DFT results

* wurtzite GaN (P63mc), Be on Ga's site next to Sn on Ga's site: DFT-HSE06 pairing energy (positive = bound) for Fermi level at the valence band maximum 0.15 eV, pairing energy (positive = bound) for Fermi level in the middle of the gap 0.56 eV, pairing energy (positive = bound) for Fermi level at the conduction band minimum 0.56 eV, pairing energy (positive = bound) for neutral defects 3.35 eV
* alpha-quartz SiO$_2$ (P3$_2$21), hafnium-fluorine pair ($\mathrm{Hf_{Si}}$–$\mathrm{F_{O}}$): DFT-HSE06 (remark: the host may rearrange around F_O(0)) pairing energy (positive = bound) for neutral defects 0.55 eV
* baddeleyite-type HfO$_2$, copper-zirconium pair ($\mathrm{Cu_{i}}$–$\mathrm{Zr_{Hf}}$): DFT-HSE06 pairing energy (positive = bound) for ($\mathrm{Zr_{Hf}}$-$\mathrm{Cu_{i}}$)$^{3+}$ from $\mathrm{Zr_{Hf}}^{0}$ + $\mathrm{Cu_{i}}^{3+}$ 0.08 eV, pairing energy (positive = bound) for ($\mathrm{Zr_{Hf}}$-$\mathrm{Cu_{i}}$)$^{2+}$ from $\mathrm{Zr_{Hf}}^{0}$ + $\mathrm{Cu_{i}}^{2+}$ 0.02 eV, pairing energy (positive = bound) for ($\mathrm{Zr_{Hf}}$-$\mathrm{Cu_{i}}$)$^{+}$ from $\mathrm{Zr_{Hf}}^{0}$ + $\mathrm{Cu_{i}}^{+}$ 0.02 eV, pairing energy (positive = bound) for ($\mathrm{Zr_{Hf}}$-$\mathrm{Cu_{i}}$)$^{-}$ from $\mathrm{Zr_{Hf}}^{0}$ + $\mathrm{Cu_{i}}^{-}$ 0.20 eV
* wurtzite AlN, zinc-beryllium pair ($\mathrm{Zn_{Al}}$–$\mathrm{Be_{Al}}$): DFT-HSE06 pairing energy (positive = bound) for Fermi level at the valence band maximum 0.17 eV, pairing energy (positive = bound) for Fermi level in the middle of the gap -0.53 eV, pairing energy (positive = bound) for Fermi level at the conduction band minimum -0.53 eV, pairing energy (positive = bound) for neutral defects 0.16 eV
* wurtzite ZnO (P6$_3$mc), sodium-fluorine pair ($\mathrm{Na_{Zn}}$–$\mathrm{F_{O}}$): DFT-HSE06 (remark: a level of Na_Zn may be missing) pairing energy (positive = bound) for Fermi level at the valence band maximum 0.95 eV, pairing energy (positive = bound) for Fermi level in the middle of the gap 0.95 eV, pairing energy (positive = bound) for Fermi level at the conduction band minimum 0.95 eV, pairing energy (positive = bound) for neutral defects 3.48 eV
* rutile GeO$_2$ (P4$_2$/mnm), vacancy-arsenic pair ($\mathrm{Vac_{Ge}}$–$\mathrm{As_{Ge}}$): DFT-r2SCAN (remark: As_Ge–v_Ge can rearrange into a lower defect; v_Ge(-4) may not be converged; v_Ge can rearrange into a lower defect) pairing energy (positive = bound) for ($\mathrm{As_{Ge}}$-$\mathrm{Vac_{Ge}}$)$^{3-}$ from $\mathrm{As_{Ge}}^{+}$ + $\mathrm{Vac_{Ge}}^{4-}$ 1.90 eV
* hexagonal La$_2$O$_3$, vacancy-silicon pair ($\mathrm{Vac_{La}}$–$\mathrm{Si_{La}}$): DFT-HSE06 (remark: the host may rearrange around Si_La–v_La(0); Si_La–v_La can rearrange into a lower defect; the host may rearrange around v_La(0)) pairing energy (positive = bound) for neutral defects 4.04 eV
* cubic BN (F$\bar{4}$3m), vacancy-silicon pair ($\mathrm{Vac_{N}}$–$\mathrm{Si_{B}}$): DFT-HSE06 (remark: v_N can rearrange into a lower defect) pairing energy (positive = bound) for ($\mathrm{Si_{B}}$-$\mathrm{Vac_{N}}$)$^{2+}$ from $\mathrm{Si_{B}}^{+}$ + $\mathrm{Vac_{N}}^{+}$ 0.52 eV, pairing energy (positive = bound) for ($\mathrm{Si_{B}}$-$\mathrm{Vac_{N}}$)$^{+}$ from $\mathrm{Si_{B}}^{+}$ + $\mathrm{Vac_{N}}^{0}$ 2.58 eV, pairing energy (positive = bound) for ($\mathrm{Si_{B}}$-$\mathrm{Vac_{N}}$)$^{0}$ from $\mathrm{Si_{B}}^{+}$ + $\mathrm{Vac_{N}}^{-}$ 4.43 eV, pairing energy (positive = bound) for ($\mathrm{Si_{B}}$-$\mathrm{Vac_{N}}$)$^{-}$ from $\mathrm{Si_{B}}^{0}$ + $\mathrm{Vac_{N}}^{-}$ 6.22 eV, pairing energy (positive = bound) for ($\mathrm{Si_{B}}$-$\mathrm{Vac_{N}}$)$^{2-}$ from $\mathrm{Si_{B}}^{-}$ + $\mathrm{Vac_{N}}^{-}$ 7.35 eV
* monoclinic indium gallium zinc oxide InGaZnO$_4$ (P2/m), oxygen–indium divacancy ($\mathrm{Vac_{O}}$–$\mathrm{Vac_{In}}$), an ordered alloy: DFT-HSE06 pairing energy (positive = bound) for Fermi level in the middle of the gap 2.62 eV, pairing energy (positive = bound) for Fermi level at the conduction band minimum 1.71 eV
* monoclinic hafnium zirconium oxide HfZrO$_4$ (Pc), yttrium-magnesium pair ($\mathrm{Y_{Hf}}$–$\mathrm{Mg_{Hf}}$), an ordered alloy: DFT-HSE06 (remark: Mg_Hf–Y_Hf can rearrange into a lower defect; the host may rearrange around Mg_Hf(0)) pairing energy (positive = bound) for neutral defects 1.21 eV
* diamond cubic Si, hydrogen-vacancy pair ($\mathrm{H_{i}}$–$\mathrm{Vac_{Si}}$): DFT-HSE06 pairing energy (positive = bound) for Fermi level at the valence band maximum 1.57 eV, pairing energy (positive = bound) for Fermi level in the middle of the gap 2.20 eV, pairing energy (positive = bound) for neutral defects 2.58 eV
* anatase TiO2 (I41/amd), Y on Ti's site next to Y on Ti's site: DFT-r2SCAN pairing energy (positive = bound) for ($\mathrm{Y_{Ti}}$-$\mathrm{Y_{Ti}}$)$^{0}$ from $\mathrm{Y_{Ti}}^{0}$ + $\mathrm{Y_{Ti}}^{0}$ -0.04 eV, pairing energy (positive = bound) for ($\mathrm{Y_{Ti}}$-$\mathrm{Y_{Ti}}$)$^{-}$ from $\mathrm{Y_{Ti}}^{-}$ + $\mathrm{Y_{Ti}}^{0}$ 0.03 eV, pairing energy (positive = bound) for ($\mathrm{Y_{Ti}}$-$\mathrm{Y_{Ti}}$)$^{2-}$ from $\mathrm{Y_{Ti}}^{-}$ + $\mathrm{Y_{Ti}}^{-}$ -0.13 eV
* monoclinic Ga$_2$O$_3$, gallium-sulfur pair ($\mathrm{Ga_{i}}$–$\mathrm{S_{O}}$): PBE0 (remark: S_O–Ga_i(+5) may not be converged) pairing energy (positive = bound) for ($\mathrm{S_{O}}$-$\mathrm{Ga_{i}}$)$^{5+}$ from $\mathrm{S_{O}}^{2+}$ + $\mathrm{Ga_{i}}^{3+}$ -0.94 eV
* tetragonal ZrSiO$_4$ (I4$_1$/amd), hydrogen-vacancy pair ($\mathrm{H_{i}}$–$\mathrm{Vac_{Si}}$): DFT-HSE06 (remark: the host may rearrange around v_Si–H_i(0); v_Si(0) can rearrange into a lower defect; the host may rearrange around v_Si(0); v_Si can rearrange into a lower defect) pairing energy (positive = bound) for neutral defects 5.99 eV
* molybdenite (MoS$_2$) (P6$_3$/mmc), tungsten-nitrogen pair ($\mathrm{W_{Mo}}$–$\mathrm{N_{S}}$): DFT-HSE06 pairing energy (positive = bound) for ($\mathrm{N_{S}}$-$\mathrm{W_{Mo}}$)$^{0}$ from $\mathrm{N_{S}}^{0}$ + $\mathrm{W_{Mo}}^{0}$ 0.07 eV, pairing energy (positive = bound) for ($\mathrm{N_{S}}$-$\mathrm{W_{Mo}}$)$^{-}$ from $\mathrm{N_{S}}^{-}$ + $\mathrm{W_{Mo}}^{0}$ 0.07 eV
* zinc blende SiGe, vacancy-boron pair ($\mathrm{Vac_{Ge}}$–$\mathrm{B_{Si}}$), an ordered alloy: DFT-HSE06 (remark: B_Si–v_Ge(0) can rearrange into a lower defect; B_Si(-1) can rearrange into a lower defect; v_Ge(0) can rearrange into a lower defect) pairing energy (positive = bound) for Fermi level at the valence band maximum 0.61 eV, pairing energy (positive = bound) for neutral defects 0.61 eV
* cubic diamond (C), oxygen-magnesium pair ($\mathrm{O_{C}}$–$\mathrm{Mg_{C}}$): DFT-HSE06 pairing energy (positive = bound) for Fermi level at the valence band maximum 3.87 eV, pairing energy (positive = bound) for Fermi level in the middle of the gap 5.74 eV, pairing energy (positive = bound) for Fermi level at the conduction band minimum 3.40 eV, pairing energy (positive = bound) for neutral defects 5.80 eV
* m-ZrO$_2$, fluorine-strontium pair ($\mathrm{F_{i}}$–$\mathrm{Sr_{Zr}}$): DFT-HSE06 (remark: Sr_Zr–F_i(0) can rearrange into a lower defect; the host may rearrange around Sr_Zr–F_i(0); Sr_Zr–F_i can rearrange into a lower defect; the host may rearrange around Sr_Zr(0); the host may rearrange around F_i(0); F_i can rearrange into a lower defect) pairing energy (positive = bound) for ($\mathrm{Sr_{Zr}}$-$\mathrm{F_{i}}$)$^{0}$ from $\mathrm{Sr_{Zr}}^{0}$ + $\mathrm{F_{i}}^{0}$ 1.67 eV
* zircon-type HfSiO$_4$, vacancy-phosphorus pair ($\mathrm{Vac_{Hf}}$–$\mathrm{P_{Si}}$): DFT-HSE06 (remark: the host may rearrange around P_Si–v_Hf(+2); P_Si–v_Hf can rearrange into a lower defect; the host may rearrange around v_Hf(+2)) pairing energy (positive = bound) for Fermi level at the valence band maximum -0.36 eV
* beta-SiC, boron-boron pair ($\mathrm{B_{Si}}$–$\mathrm{B_{Si}}$): DFT-r2SCAN pairing energy (positive = bound) for ($\mathrm{B_{Si}}$-$\mathrm{B_{Si}}$)$^{2-}$ from $\mathrm{B_{Si}}^{-}$ + $\mathrm{B_{Si}}^{-}$ -0.53 eV
* theta-Al$_2$O$_3$, nitrogen-hafnium pair ($\mathrm{N_{O}}$–$\mathrm{Hf_{Al}}$): DFT-r2SCAN (remark: the host may rearrange around Hf_Al–N_O(+3)) pairing energy (positive = bound) for ($\mathrm{Hf_{Al}}$-$\mathrm{N_{O}}$)$^{3+}$ from $\mathrm{Hf_{Al}}^{+}$ + $\mathrm{N_{O}}^{2+}$ -1.16 eV
* zinc blende GaAs, sulfur-beryllium pair ($\mathrm{S_{As}}$–$\mathrm{Be_{Ga}}$): DFT-r2SCAN pairing energy (positive = bound) for ($\mathrm{Be_{Ga}}$-$\mathrm{S_{As}}$)$^{0}$ from $\mathrm{Be_{Ga}}^{-}$ + $\mathrm{S_{As}}^{+}$ 0.43 eV
* bixbyite In$_2$O$_3$ (Ia$\bar{3}$), molybdenum-gallium pair ($\mathrm{Mo_{In}}$–$\mathrm{Ga_{In}}$): PBE0 pairing energy (positive = bound) for ($\mathrm{Ga_{In}}$-$\mathrm{Mo_{In}}$)$^{3+}$ from $\mathrm{Ga_{In}}^{0}$ + $\mathrm{Mo_{In}}^{3+}$ 0.21 eV, pairing energy (positive = bound) for ($\mathrm{Ga_{In}}$-$\mathrm{Mo_{In}}$)$^{2+}$ from $\mathrm{Ga_{In}}^{0}$ + $\mathrm{Mo_{In}}^{2+}$ 0.16 eV, pairing energy (positive = bound) for ($\mathrm{Ga_{In}}$-$\mathrm{Mo_{In}}$)$^{+}$ from $\mathrm{Ga_{In}}^{0}$ + $\mathrm{Mo_{In}}^{+}$ 0.01 eV
* β-Si3N4 (P63/m), C on N's site next to O on N's site: DFT-HSE06 (remark: the host may rearrange around O_N(0)) pairing energy (positive = bound) for neutral defects 2.89 eV
* zinc blende ZnTe, vacancy-phosphorus pair ($\mathrm{Vac_{Te}}$–$\mathrm{P_{Te}}$): DFT-HSE06 (remark: the host may rearrange around P_Te–v_Te(-1); P_Te–v_Te can rearrange into a lower defect; v_Te can rearrange into a lower defect) pairing energy (positive = bound) for ($\mathrm{P_{Te}}$-$\mathrm{Vac_{Te}}$)$^{-}$ from $\mathrm{P_{Te}}^{-}$ + $\mathrm{Vac_{Te}}^{0}$ 0.22 eV